Computed values

formula; symmetry; system; theory; remark; result
AsGe2In; I-42d; (1 1 4) slab; r2SCAN+rVV10; -; γ_surf 0.77 J m⁻²
Ni2CoMoO6; P2/c; -; r2SCAN+U; -; "theoretical density 5.62 g/cm^3; energy relative to the most stable decomposition products 99 meV/atom"
Nb2S4Ti; Pmma; -; HSE06; -; theoretical VBM–CBM gap 0.71 eV
GeTe4Tm2; P2/c; -; r2SCAN+rVV10; -; formation energy per atom -1.16 eV atom⁻¹
K2Na7Sb3; I4/mmm; (001) surface; r2SCAN; -; γ_surf 0.44 J m⁻²
Cu3Ni3Pd2; R-3m; -; r2SCAN; -; volume 12.0 Å^3/atom
Co5NiO12; C2/m; -; r2SCAN+U+rVV10; -; volume 9.8 Å^3/atom
BFe6Si2; P-62m; -; r2SCAN; -; "theoretical density 6.94 g/cm^3; energy relative to the most stable decomposition products -21 meV/atom; cohesive energy 5.10 eV atom⁻¹; DOS at the Fermi level 0.36 per eV per atom"
Sc5MgSi; P-1; -; r2SCAN; -; volume 22.7 Å^3/atom
MnInAl2; Cmcm; -; r2SCAN; -; theoretical VBM–CBM gap 0.00 eV
Ba2CuTaO6; Fm-3m; -; r2SCAN+U; -; "theoretical density 7.78 g/cm^3; energy relative to the most stable decomposition products 52 meV/atom"
Nb2Cr4C3; P21/m; -; r2SCAN; -; magnetic moment 0.00 Bohr magnetons per atom
BiCa2N3Sr; Cmm2; -; r2SCAN; -; volume 25.4 Å^3/atom
Ni2O5W; Cc; -; r2SCAN+U; -; "maximum local moment m_max 1.67 μ_B; energy of the lowest non-ferromagnetic order relative to the ferromagnetic state -1 meV per magnetic atom"
Mn5FeIr2; P4/mmm; -; r2SCAN; -; compression modulus 155 GPa
MgP2; Cmc21; -; r2SCAN; -; "theoretical density 2.21 g/cm^3; energy relative to the most stable decomposition products 140 meV/atom; cohesive energy 3.24 eV atom⁻¹"
H6SrTh2; P-3m1; -; r2SCAN; -; formation energy per atom -0.60 eV atom⁻¹
Ti6CuGa; P-4m2; -; r2SCAN; the magnetic order is undecided; magnetic moment 0.02 Bohr magnetons per atom
Cu5Zr3; Cmcm; spin polarisation off; r2SCAN; -; formation energy per atom -0.12 eV atom⁻¹
AgBaO3Zn; P21/c; -; r2SCAN; -; volume 16.3 Å^3/atom
H11N30ReSi18; P1; start: r²SCAN; derived from DFT (r2SCAN); -; r2SCAN mean-field band gap underlying one-shot GW 0.96 eV
AlFeSi; Cmce; -; r2SCAN; -; formation energy per atom -0.11 eV atom⁻¹
cubic Laves phase Co2Lu; Fd-3m; -; r2SCAN; -; "maximum local moment m_max 1.51 μ_B; saturation magnetic polarisation Js 0.58 T; magnitude of the spin polarization at the Fermi level 70 %; energy of the lowest non-ferromagnetic order relative to the ferromagnetic state 62 meV per magnetic atom"
VCrMn4Co6B6; Pmm2; (100) surface; r2SCAN; -; γ_surf 2.88 J m⁻²